Q: What does PBEsol give for LiLaTi2O6 (I-42m) (at 6 GPa) (remark: doubtful)?
A: The electron effective mass is 0.72 m0.

Task: estimate the PBE result for Al$_{3}$Ga$_{3}$In$_{2}$N$_{8}$ (Pm, no. 6) (strained +1.12% in shear between [001] and [010]) (remark: doubtful: the differences between the cells may be largely numerical noise or rounding).
Answer: electron effective mass 0.17 m0

Task: estimate the PBE+SOC result for Zn$_{4}$S$_{3}$Se (R3m, no. 160).
Answer: electron effective mass 0.15 m0

Task: estimate the PBE result for orthorhombic chromium vanadate (-1.5% uniaxial strain parallel to [001]).
Answer: electron effective mass 1.97 m0